| Crystal | Symmetry | System | Functional | Result | experimental value |
|---|---|---|---|---|---|
| K2S2O5 | P21/m | -0.75% biaxial strain in the (001) plane | PET-MAD-S 1.6+D3(BJ) (machine-learned potential) | energy relative to the unstrained cell 0.404 meV/atom; mean in-plane stress, positive in tension -0.513 GPa | - |
| CaO | P63/mmc | - | r2SCAN meta-GGA | shear modulus (Hill average) 66.91 GPa; Young's modulus (Hill average) 167.6 GPa; elastic constant C11 209.7 GPa; elastic constant C12 78.21 GPa; elastic constant C13 32.12 GPa | CaO (B1, Fm-3m): shear modulus = 80.59 GPa; CaO (Fm-3m): Young's modulus = 181 GPa (polycrystal, 273 K) |